First-principles data

According to r²SCAN, MgCdIn (I4<sub>1</sub>/amd) has a volume of 22.3 Å³ per atom.

According to r²SCAN, Ni3PtBe4 (Im-3m) (remark: the magnetic order is undecided) has a largest local moment of 0.12 Bohr magnetons, a saturation magnetization of 0.05 T, a Fermi-level spin polarization magnitude of 6 % and an energy gain of the FM state over the most stable alternative spin configuration of 0.7 meV per magnetic atom.

At the r2SCAN+rVV10 level, BaI2 (Fm-3m) (remark: without LO-TO splitting) shows a top zone-centre optical mode of 82 1/cm.

According to r2SCAN+rVV10, CaBi<sub>2</sub>Br<sub>2</sub> (R-3m) has an energy separation between the highest and second-highest valence bands at the VBM k-point of 0.00 eV, a closest approach in energy of the next band to the lowest conduction band in the vicinity of the CBM of 1.51 eV, a minimum energy spacing between the highest and second-highest valence bands near the band edge of 0.00 eV and a mean effective mass m* of the heavier charge carrier of 0.37 m_e.

At the the Bethe-Salpeter equation (on r2SCAN's bands) level, Ba<sub>2</sub>PdTiO<sub>6</sub> (Fm-3m) shows a lowest singlet exciton binding energy from the Bethe–Salpeter equation of 0.151 eV.

According to GGA-PBEsol, ScRhPd<sub>4</sub>H<sub>4</sub> (Cmmm) has an electron-phonon resistivity at 300 K of 29.4 μΩ cm.

At the self-consistent phonons (a learned potential corrected by PBEsol, on DFT's structure as the potential relaxed it when warm) level, potassium calcium trifluoride (Pm-3m) (temperature: 300) shows a lowest static phonon frequency in the supercell at 300 K from SCPH with a PBEsol-corrected machine-learning potential of -41 1/cm, a static ω<sub>min</sub> of the cell-doubling modes (SCPH, 300 K, PBEsol-corrected potential) of -41 1/cm, a lowest static ω<sub>opt</sub>(Γ) (SCPH, 300 K, PBEsol-corrected potential) of 73 1/cm, a static-limit frequency of the lowest optical phonon at Γ, if it is IR-active, at 300 K from SCPH with a PBEsol-corrected interatomic potential of 73 1/cm, a σ^A(300 K) from SCPH with the geometry optimized by a PBEsol-corrected ML potential of 0.53 and a V(300 K) from SCPH with a PBEsol-corrected MLIP of 17.22 Å³ per atom.

According to r²SCAN, La<sub>6</sub>RuPt (P2<sub>1</sub>/m) has a volume of 31.8 Å³ per atom.

At the r²SCAN level, norsethite barium magnesium carbonate (R-3m) shows a clamped-ion dielectric permittivity ε(∞) of 2.70, a frequency of the softest optical mode at the Brillouin-zone center of -52 1/cm and a maximum zone-center phonon frequency with LO-TO splitting of 1582 1/cm.

According to GGA-PBEsol, KHgBi (F-43m) has an e-ph-limited resistivity at 300 K, minimised over current direction of 56.50 μΩ cm, a resistivity anisotropy ρ<sub>max</sub>/ρ<sub>min</sub> of 1.00, a phonon contribution to the electrical resistivity at 77 K (Ziman formula) of 13.18 μΩ cm, a temperature coefficient of resistivity (TCR) due to electron-phonon scattering at 300 K of 0.34 % per K, a Drude relaxation time at 300 K of 22.9 fs and a Drude plasma frequency ω<sub>p</sub> from PBEsol of 1.94 eV.

According to DD-r2SCANH with spin-orbit coupling, ordered Ga<sub>0.5</sub>Al<sub>0.5</sub>N (Pmn2<sub>1</sub>) has a lowest direct band-to-band transition energy minus band gap in DD-r2SCANH of 0.06 eV.

According to rev-vdW-DF2, ZrIBr (Pmn21) has a calculated minimum direct band gap of 0.29 eV.

According to r²SCAN, LiInSb (F-43m) has a formation energy per atom of -0.23 eV per atom.

At the HSE06+D3 level, Bi(NH<sub>3</sub>)<sub>2</sub>I<sub>3</sub> (C2/m) shows a calculated E<sub>gap</sub> of 1.08 eV.

According to r²SCAN, Na<sub>2</sub>Ca<sub>5</sub>I<sub>12</sub> (C2/m) (temperature: 300) has a LTC in the direction of easiest heat flow at 300 K from the phonon Boltzmann equation at the r2SCAN level of 0.49 W/m·K, an isotope-pure κ<sub>ph</sub> at T = 300 K, averaged over directions (BTE, r2SCAN) of 0.37 W/m·K, a four-phonon scattering fraction for heat-carrying modes at 300 K from the Boltzmann transport equation with r2SCAN of 27 % and a cutoff MFP giving half of the total lattice thermal conductivity at 300 K by the BTE with the r2SCAN meta-GGA of 8.1 nm.

According to r²SCAN, Tl<sub>2</sub>FeIF<sub>4</sub> (P2<sub>1</sub>/c) (remark: or more) has an electron band mass of 50.00 m_e.